Computed values

rVV10 predicts that PtSeSO8 (Cm) ((010) biaxial strain, ε = +0.8%) has a strain energy of 0.262 meV atom⁻¹ and an avg. in-plane stress (+ = tension) of 0.376 GPa.

PET-MAD-S 1.6+D3(BJ) (machine-learned potential) predicts that AgCuHgGeSe4 (I-4) ((100) biaxial strain, ε = -0.5%) has a strain energy of 0.156 meV atom⁻¹ and an avg. in-plane stress (+ = tension) of -0.223 GPa.

HSE06 predicts that In4Al2NSbAs4 (Pm) (uniaxial strain ∥ [100]: +1.5%) has a strain energy of 1.513 meV atom⁻¹ and a stress along the uniaxial loading direction (positive for tension) of 1.251 GPa.

LDA predicts that zinc-blende GaN (F-43m) (+3.6% shear strain between [110] and [001]) has a strain energy of 7.173 meV atom⁻¹ and a shear stress τ of 5.780 GPa.

PBEsol gives Mg2GeO4 (Imma) (uniaxially strained by +2% along [001], zero transverse strain) a strain energy of 2.827 meV atom⁻¹ and a stress along the uniaxial loading direction (positive for tension) of 4.281 GPa.

rev-vdW-DF2 predicts that Ba2CaWO6 (C2/m) (-2% uniaxial strain along [001]) has a strain energy of 3.423 meV atom⁻¹ and a stress along the uniaxial loading direction (positive for tension) of -3.646 GPa.

PET-OMat-S (machine-learned potential) gives Lu2O2Te (P-3m1) ((10-10) biaxial strain, ε = +0.5%) a strain energy of 0.657 meV atom⁻¹ and an avg. in-plane stress (+ = tension) of 1.106 GPa.

PET-OMAD-S (machine-learned potential) gives CsTiO6Cl (P312) ((0001) biaxial strain, ε = +2.4%) a strain energy of 13.01 meV atom⁻¹ and an avg. in-plane stress (+ = tension) of 5.549 GPa.

MACE-MPA-0 (machine-learned potential) gives C54 RuAl2 (uniaxial strain ∥ [010]: +1.5%) a strain energy of 2.696 meV atom⁻¹ and a stress along the uniaxial loading direction (positive for tension) of 4.118 GPa.

rigid-ion Morse (force field) gives cubic perovskite BaZrO3 (uniaxial strain ∥ [001]: +2%) a strain energy of 5.850 meV atom⁻¹ and a stress along the uniaxial loading direction (positive for tension) of 6.115 GPa.

r2SCAN+rVV10 predicts that BaZnO2 (P3121) (uniaxially strained by -3% along [1-100], zero transverse strain) has a strain energy of 6.912 meV atom⁻¹ and a stress along the uniaxial loading direction (positive for tension) of -4.545 GPa.

r2SCAN gives AuCuAl2Se4 (I-4) (+2.25% shear deformation between [100] and [001]) a strain energy of 0.428 meV atom⁻¹ and a shear stress τ of 0.244 GPa.

LDA predicts that AlSb (P63/mmc) (biaxially strained by +2% in the (0001) plane, cell otherwise fixed) (remark: doubtful) has a strain energy of 7.522 meV atom⁻¹.

vdW-DF predicts that RbTlPdF3Br (Pm) ((001) biaxial strain, ε = +2%) has a strain energy of 2.264 meV atom⁻¹ and an avg. in-plane stress (+ = tension) of 0.701 GPa.

LDA predicts that ordered HfS1.5Se0.5 (Pm) ((100) biaxial strain, ε = -0.75%) has a strain energy of 1.674 meV atom⁻¹ and an avg. in-plane stress (+ = tension) of -1.317 GPa.

MACE-MPA-0+D3(BJ) (machine-learned potential) predicts that MgTa2O6 (P42/mnm) (+1.6% uniaxial strain along [110], other dimensions held) has a strain energy of 3.396 meV atom⁻¹ and a stress along the uniaxial loading direction (positive for tension) of 5.751 GPa.

r2SCAN gives Mg4SSe3 (Pm-3m) (+1.6% uniaxial strain along [110]) a strain energy of 1.804 meV atom⁻¹ and a stress along the uniaxial loading direction (positive for tension) of 1.848 GPa.

SevenNet-0 (machine-learned potential) gives NaLaVO4 (P4/nmm) (uniaxially strained by -2.25% along [001], zero transverse strain) (remark: not the ground state) a strain energy of 2.551 meV atom⁻¹ and a stress along the uniaxial loading direction (positive for tension) of -2.792 GPa.

PET-MAD-S 1.6 (machine-learned potential) predicts that RbLiZnS2 (C2/c) ((100) biaxial strain, ε = +3%) has a strain energy of 6.861 meV atom⁻¹ and an avg. in-plane stress (+ = tension) of 1.565 GPa.

PET-OMat-S+D3(BJ) (machine-learned potential) gives ordered In0.8Al0.2Sb (I-4m2) (+1.5% shear deformation between [110] and [001]) a strain energy of 0.660 meV atom⁻¹ and a shear stress τ of 0.405 GPa.

vdW-DF3-opt1 predicts that rock-salt SnTe (Fm-3m) (uniaxial strain ∥ [001]: -1.5%) has a strain energy of 3.439 meV atom⁻¹ and a stress along the uniaxial loading direction (positive for tension) of -2.215 GPa.

AM05 gives rhombohedral perovskite KNbO3 ((11-20) biaxial strain, ε = +0.8%) a strain energy of 1.273 meV atom⁻¹ and an avg. in-plane stress (+ = tension) of 1.936 GPa.

TM predicts that ScAg3As2O8 (C2/m) (+2% uniaxial strain along [010]) has a strain energy of 1.668 meV atom⁻¹ and a stress along the uniaxial loading direction (positive for tension) of 2.233 GPa.

EAM (force field) gives W5Mo4 (I4/mmm) (biaxially strained by -3% in the (100) plane, cell otherwise fixed) a strain energy of 64.35 meV atom⁻¹ and an avg. in-plane stress (+ = tension) of -22.77 GPa.

PBEsol gives Al3B3As4Sb2 (P3m1) ((0001) biaxial strain, ε = -0.75%) a strain energy of 1.107 meV atom⁻¹ and an avg. in-plane stress (+ = tension) of -1.245 GPa.

PET-OMat-S (machine-learned potential) gives Fe2Co (P-3m1) ((0001) biaxial strain, ε = -3%) a strain energy of 24.95 meV atom⁻¹ and an avg. in-plane stress (+ = tension) of -11.91 GPa.

GFN1-xTB (tight binding) predicts that GeSi2C3 (Cm) ((001) biaxial strain, ε = -1%) has a strain energy of 2.849 meV atom⁻¹ and an avg. in-plane stress (+ = tension) of -3.844 GPa.

PBEsol gives YTlSSe (P-6m2) (uniaxial strain ∥ [0001]: -1.2%) a strain energy of 0.809 meV atom⁻¹ and a stress along the uniaxial loading direction (positive for tension) of -0.814 GPa.

PET-OMat-S+D3(BJ) (machine-learned potential) gives delafossite AgAlO2 (R-3m) (-0.5% biaxial strain in the (0001) plane) a strain energy of 0.635 meV atom⁻¹ and an avg. in-plane stress (+ = tension) of -1.869 GPa.

PBEsol predicts that Al2B3N5 (Imm2) ((001) biaxial strain, ε = -1%) has a strain energy of 2.643 meV atom⁻¹ and an avg. in-plane stress (+ = tension) of -5.457 GPa.

MACE-MPA-0 (machine-learned potential) predicts that YGe3 (Cmcm) (+1.6% biaxial strain in the (010) plane) has a strain energy of 4.800 meV atom⁻¹ and an avg. in-plane stress (+ = tension) of 2.224 GPa.

SevenNet-0 (machine-learned potential) gives Nb4Ni4SiGe3 (I4mm) (uniaxial strain ∥ [110]: +0.75%) a strain energy of 0.146 meV atom⁻¹ and a stress along the uniaxial loading direction (positive for tension) of 0.439 GPa.